crystal, space group, case, functional, remark, lattice thermal conductivity κ_L at 200 K [W/m·K], lattice thermal conductivity κ_L at 400 K [W/m·K], lattice thermal conductivity κ_L at 600 K [W/m·K]
β-carborundum, -, "substitutional oxygen impurity at the carbon site (O(C)), q = +1, 1 unpaired spin, defect density 1e20 cm⁻³, without phonon-carrier scattering", PBEsol (partly with r2SCAN force constants) + T-matrix and Boltzmann transport, the same calculation in r2SCAN missed its lab check on dopants that give free carriers; the defect's scattering is probably a little low; leaves out scattering by the defect's spin or reorientation, 382, 197, 135
diamond cubic elemental silicon, -, "interstitial iron (Fe(i)), defect conc. 1E20/cm3, q = +1, 3 unpaired e⁻, excl. free-carrier scattering", HSE06 (partly with r2SCAN force constants) + T-matrix and Boltzmann transport, "the same calculation in r2SCAN missed its lab check on dopants that give free carriers; leaves out scattering by the defect's spin or reorientation; rough, as its electronic state depends on the k-points", 125, 65.7, 46.1
zinc-blende InP, F-43m, "As on In's site, neutral, 1e20 defects/cm³", HSE06 (partly with r2SCAN force constants) + T-matrix and Boltzmann transport, "the same calculation in r2SCAN missed its lab check; from a small supercell, whose images affect the defect strongly", 22.5, 14.3, 10.5
cubic carbon, Fd-3m, "substitutional silver impurity (Ag(C)), 1×10^20 uncharged defects per cm³, each with 3 unpaired electrons", r2SCAN + T-matrix and Boltzmann transport, this method missed its lab check; leaves out scattering by the defect's spin or reorientation, 670, 472, 418
beta-gallium sesquioxide, C2/m, "substitutional iron impurity at the gallium site (Fe(Ga)), octahedral Ga site, neutral charge state, 5 unpaired electrons, defect concentration 1 × 10²⁰ cm⁻³, directionally averaged", r2SCAN + T-matrix and Boltzmann transport, this method missed its lab check; leaves out scattering by the defect's spin or reorientation; the change in the bonds probably reaches beyond the atoms calculated, 31.6, 13.3, 8.55
bixbyite diindium trioxide, -, "substitutional platinum impurity at the indium site (Pt(In)), In site with S6 symmetry, charge state +1, free-carrier scattering neglected, defect concentration 1 × 10²⁰ cm⁻³", r2SCAN + T-matrix and Boltzmann transport, this method missed its lab check on dopants that give free carriers; the defect's scattering is probably a little low, 21.0, 9.25, 6.18
cubic aluminium antimonide, F-43m, "vacancy on the Sb sublattice, charge +3, defect conc. 1E20 cm-3, w/o free-carrier scattering", HSE06 (partly with r2SCAN force constants) + T-matrix and Boltzmann transport, the same calculation in r2SCAN missed its lab check on dopants that give free carriers; the defect's scattering is probably a little low; a lower structure may have been missed; this charge state may not be the stable one, 17.4, 11.8, 9.36
zinc-blende ZnSe, -, "substitutional beryllium impurity at the zinc site (Be(Zn)), electrically neutral, 1x10^20 defects/cc", PBEsol (partly with r2SCAN force constants) + T-matrix and Boltzmann transport, the same calculation in r2SCAN missed its lab check; a lower structure may have been missed; this charge state may not be the stable one, 24.3, 11.6, 7.24
cubic boron nitride, -, "interstitial sodium (Na(i)), charge +1, defect conc. 1E20 cm-3, w/o free-carrier scattering", PBEsol (partly with r2SCAN force constants) + T-matrix and Boltzmann transport, the same calculation in r2SCAN missed its lab check on dopants that give free carriers; the defect's scattering is probably a little low, 604, 257, 211
alpha-aluminum(III) oxide, R-3c, "substitutional silicon impurity at the oxygen site (Si(O)), orientationally averaged, 1×10²⁰ cm⁻³ defects in the +4 charge state, Si displaced on relaxation into an interstitial–vacancy-like pair, without phonon–carrier scattering", HSE06 (partly with r2SCAN force constants) + T-matrix and Boltzmann transport, the same calculation in r2SCAN missed its lab check on dopants that give free carriers; the defect's scattering is probably a little low, 37.3, 18.5, 13.2
rock-salt magnesium monoxide, -, "substitutional arsenic impurity at the magnesium site (As(Mg)), charge +3, defect conc. 1E20 cm-3, w/o free-carrier scattering", PBEsol (partly with r2SCAN force constants) + T-matrix and Boltzmann transport, the same calculation in r2SCAN missed its lab check on dopants that give free carriers; the defect's scattering is probably a little low, 56.9, 30.4, 20.4
diamond-cubic germanium, Fd-3m, "interstitial lithium (Li(i)), charge +1, defect conc. 1E20 cm-3, w/o free-carrier scattering", r2SCAN + T-matrix and Boltzmann transport, this method missed its lab check on dopants that give free carriers, 83.1, 40.4, 26.4
beta-Si3N4, P63/m, "As on Si's site, charge -1, As relaxed off the site, like an interstitial beside a vacancy, no free-carrier scattering, 1e20 defects/cm³, averaged over directions", HSE06 (partly with r2SCAN force constants) + T-matrix and Boltzmann transport, the same calculation in r2SCAN missed its lab check on dopants that give free carriers; the defect's scattering is probably a little low; may not be converged in the phonon mesh; this method makes the pure crystal's conductivity far too high, 117, 65.0, 47.1
zinc-blende gallium monoarsenide, -, "substitutional phosphorus impurity at the gallium site (P(Ga)), q = +1, 1 unpaired spin, defect density 1e20 cm⁻³, without phonon-carrier scattering", r2SCAN + T-matrix and Boltzmann transport, this method missed its lab check on dopants that give free carriers; the defect's scattering is probably a little low; leaves out scattering by the defect's spin or reorientation, 22.8, 14.3, 10.5
rhombohedral IGZO, R3m, "substitutional antimony impurity at the zinc site (Sb(Zn)), ordered structure, charge state +1, phonon-carrier scattering neglected, defect concentration 1×10²⁰ cm⁻³, directionally averaged", HSE06 (partly with r2SCAN force constants) + T-matrix and Boltzmann transport, "the same calculation in r2SCAN missed its lab check on dopants that give free carriers; the defect's scattering is probably a little low; the real, disordered material conducts heat much less well", 18.0, 10.0, 7.17
wurtzite ZnO, P63mc, "P on O's site, neutral, 1 unpaired electron, 1e20 defects/cm³, averaged over directions", HSE06 (partly with r2SCAN force constants) + T-matrix and Boltzmann transport, the same calculation in r2SCAN missed its lab check; leaves out scattering by the defect's spin or reorientation; the change in the bonds probably reaches beyond the atoms calculated, 41.3, 22.7, 15.6